Calculated properties

rhombohedral CdSnTe3 (R3m, rhombohedral)
functional: PBE+D3(BJ)
near-Fermi-level density of states (DOS, window half-width ≈ 0.2 eV): 0.564 states/eV per atom